Simulation summary

* gaseous AuCl2⁺, triplet, cation of: gold dichloride: B2GP-PLYP-D3(BJ)//ωB97X-D3(BJ) (remark: the singlet is spin-contaminated, so the true gap is probably about twice this; a ground state's spin is unsure) electronic energy of the singlet relative to the triplet 0.07 eV
* gaseous MoO2Me⁻, triplet, anion of: methyldioxomolybdenum: r²SCAN-D4//ωB97X-D3(BJ) (remark: the singlet is spin-contaminated, so the true gap may differ much; a ground state's spin is unsure) electronic energy of the singlet relative to the triplet 0.08 eV
* gaseous RuCl2(NH2)⁺, triplet, cation of: amidodichlororuthenium: r²SCAN-D4//ωB97X-D3(BJ) (remark: the singlet is spin-contaminated, so the true gap is probably about twice this) electronic energy of the singlet relative to the triplet 0.20 eV
* gaseous Cu(OH)2⁺, triplet, cation of: dihydroxocopper: ωB97M-V//ωB97X-D3(BJ) (remark: the singlet is spin-contaminated, so the true gap is probably about twice this) electronic energy of the singlet relative to the triplet 0.08 eV
* gaseous TaI2⁺, triplet, cation of: tantalum diiodide: ωB97M-V//ωB97X-D3(BJ) (remark: the singlet is spin-contaminated, so the true gap is probably about twice this) electronic energy of the singlet relative to the triplet 0.15 eV
* gaseous TeOF3⁺, triplet, cation of: trifluorooxotellurium: PBE0-D3(BJ)//ωB97X-D3(BJ) (remark: a ground state's spin is unsure) electronic energy of the singlet relative to the triplet 0.05 eV
* gaseous NbS⁺, triplet, cation of: niobium monosulfide: B2GP-PLYP-D3(BJ)//ωB97X-D3(BJ) (remark: the singlet is spin-contaminated, so the true gap is probably about twice this; spin-contaminated) electronic energy of the singlet relative to the triplet 0.20 eV
* gaseous Rh(O)H2⁺, triplet, rearranged, cation of: dihydridooxorhodium: PBE0-D3(BJ)//ωB97X-D3(BJ) (remark: the singlet is spin-contaminated, so the true gap is probably about twice this) electronic energy of the singlet relative to the triplet 0.33 eV
* gaseous PdO(OH)⁻, triplet, anion of: hydroxooxopalladium: PBE0-D3(BJ)//ωB97X-D3(BJ) (remark: the singlet is spin-contaminated, so the true gap is probably about twice this) electronic energy of the singlet relative to the triplet 0.33 eV
* gaseous MoCl4(OEt)⁻, triplet, anion of: tetrachloro(ethoxo)molybdenum: r²SCAN-D4//ωB97X-D3(BJ) (remark: the singlet is spin-contaminated, so the true gap is probably about twice this) electronic energy of the singlet relative to the triplet 0.38 eV
* gaseous Mo(OAc)3⁺, triplet, cation of: tris(acetato)molybdenum: r²SCAN-D4//ωB97X-D3(BJ) (remark: the singlet is spin-contaminated, so the true gap is probably about twice this) electronic energy of the singlet relative to the triplet 0.41 eV
* gaseous MoH2F3⁻, triplet, anion of: trifluorodihydridomolybdenum: ωB97M-V//ωB97X-D3(BJ) (remark: the singlet is spin-contaminated, so the true gap may differ much) electronic energy of the singlet relative to the triplet 0.19 eV
* gaseous TiCl(NH3)⁻, triplet, anion of: amminechlorotitanium: PBE0-D3(BJ)//ωB97X-D3(BJ) (remark: the singlet is spin-contaminated, so the true gap is probably about twice this) electronic energy of the singlet relative to the triplet 0.51 eV
* gaseous NiBr⁻, triplet, anion of: nickel monobromide: PBE0-D3(BJ)//ωB97X-D3(BJ) (remark: the singlet is spin-contaminated, so the true gap is probably about twice this; a ground state's spin is unsure) electronic energy of the singlet relative to the triplet 0.15 eV
* gaseous RuF6, name: ruthenium hexafluoride: PBE0-D3(BJ)//ωB97X-D3(BJ) (remark: the singlet is spin-contaminated, so the true gap is probably about twice this) electronic energy of the singlet relative to the triplet 0.30 eV
* gaseous WHF2⁺, triplet, cation of: difluorohydridotungsten: ωB97M-V//ωB97X-D3(BJ) (remark: the singlet is spin-contaminated, so the true gap is probably about twice this) electronic energy of the singlet relative to the triplet 0.34 eV
* gaseous Nb(SH)2⁺, triplet, cation of: bis(sulfanyl)niobium: PBE0-D3(BJ)//ωB97X-D3(BJ) (remark: the singlet is spin-contaminated, so the true gap is probably about twice this) electronic energy of the singlet relative to the triplet 0.28 eV
* gaseous ZrHCl2⁻, triplet, anion of: dichlorohydridozirconium: r²SCAN-D4//ωB97X-D3(BJ) (remark: the singlet is spin-contaminated, so the true gap may differ much; a ground state's spin is unsure) electronic energy of the singlet relative to the triplet 0.06 eV
* gaseous MoCp(OMe)2⁻, triplet, anion of: (cyclopentadienyl)dimethoxomolybdenum: r²SCAN-D4//ωB97X-D3(BJ) electronic energy of the singlet relative to the triplet 0.20 eV
* gaseous PbH⁻, triplet, anion of: lead monohydride: r²SCAN-D4//ωB97X-D3(BJ) (remark: the singlet is spin-contaminated, so the true gap is probably about twice this) electronic energy of the singlet relative to the triplet 0.21 eV
* gaseous TaCl4⁻, triplet, anion of: tantalum tetrachloride: ωB97M-V//ωB97X-D3(BJ) (remark: the singlet is spin-contaminated, so the true gap may differ much; a ground state's spin is unsure) electronic energy of the singlet relative to the triplet 0.04 eV
* gaseous TaCl(OMe)⁻, triplet, anion of: chloro(methoxo)tantalum: B2GP-PLYP-D3(BJ)//ωB97X-D3(BJ) (remark: the singlet is spin-contaminated, so the true gap is probably about twice this; a ground state's spin is unsure) electronic energy of the singlet relative to the triplet 0.21 eV
* gaseous TiCp(NH2), name: amido(cyclopentadienyl)titanium: B2GP-PLYP-D3(BJ)//ωB97X-D3(BJ) (remark: the singlet is spin-contaminated, so the true gap is probably about twice this) electronic energy of the singlet relative to the triplet 0.35 eV
* gaseous RuHCl2⁻, triplet, anion of: dichlorohydridoruthenium: B2GP-PLYP-D3(BJ)//ωB97X-D3(BJ) (remark: the singlet is spin-contaminated, so the true gap is probably about twice this) electronic energy of the singlet relative to the triplet 0.37 eV